DFT results

According to GGA-PBEsol, PbZrSn2O8 (Cmm2, #35) has a calculated density of 7.156 g cm⁻³, an average distance from each atom to its closest neighbor of 2.083 angstrom, a lattice constant a of 6.846 angstrom, a unit-cell edge length b of 6.865 angstrom, a c-axis lattice parameter of 6.555 angstrom and an average distance between Sn and its 6 nearest neighbours of 2.079 angstrom.

According to GGA-PBE, Pt3ZnSO5 (Pm, #6) has a calculated density of 9.973 g cm⁻³, an average distance from each atom to its closest neighbor of 2.043 angstrom, a lattice constant a of 6.187 angstrom, a unit-cell edge length b of 3.307 angstrom, a c-axis lattice parameter of 6.620 angstrom and an angle between the a and c axes of the conventional cell of 110.4 degrees.

According to GGA-PBE, YAlIn2 (P4/mmm) has a calculated density of 6.169 g cm⁻³, an average distance from each atom to its closest neighbor of 3.188 angstrom, an average distance between Al and its 12 nearest neighbours of 3.204 angstrom and an average distance between In and its 12 nearest neighbours of 3.204 angstrom.

According to GGA-PBEsol, Sr3SnHfTiO9 (Amm2, #38) has a calculated density of 6.395 g cm⁻³, an average distance from each atom to its closest neighbor of 2.121 angstrom, a lattice constant a of 4.032 angstrom, a unit-cell edge length b of 5.674 angstrom, a c-axis lattice parameter of 17.07 angstrom and an average distance between Ti and its 6 nearest neighbours of 1.963 angstrom.

In the lab, AgGaSe2 (I-42d) shows a density of 5.7 g/cm³ (chalcopyrite, 298 K) and a = 5.985, c = 10.9 Å (chalcopyrite, 298 K). At the GGA-PBEsol level, chalcopyrite AgGaSe2 (I-42d, #122) shows a calculated density of 5.733 g cm⁻³, an average distance from each atom to its closest neighbor of 2.470 angstrom, a lattice constant a of 5.917 angstrom, a c-axis lattice parameter of 11.11 angstrom and an average distance between Se and its 4 nearest neighbours of 2.513 angstrom.

At the r²SCAN level, Sn3ZnO4 (Cmmm) shows a calculated density of 7.086 g cm⁻³, an average distance from each atom to its closest neighbor of 2.283 angstrom, a lattice constant a of 7.626 angstrom, a unit-cell edge length b of 9.435 angstrom, a c-axis lattice parameter of 3.163 angstrom and an average distance between Sn and its 6 nearest neighbours of 2.535 angstrom.

According to GGA-PBE, In2AlGaP3As (Pmm2, #25) has a calculated density of 4.241 g cm⁻³, an average distance from each atom to its closest neighbor of 2.459 angstrom, a lattice constant a of 4.089 angstrom, a unit-cell edge length b of 8.155 angstrom, a c-axis lattice parameter of 5.802 angstrom and an average distance between Al and its 4 nearest neighbours of 2.443 angstrom.

According to GGA-PBEsol, ZrGeSi4N8 (F-43m) has a calculated density of 4.880 g cm⁻³, an average distance from each atom to its closest neighbor of 1.899 angstrom, a lattice constant a of 8.085 angstrom, an average distance between Ge and its 4 nearest neighbours of 1.917 angstrom and an average distance between Zr and its 4 nearest neighbours of 1.991 angstrom.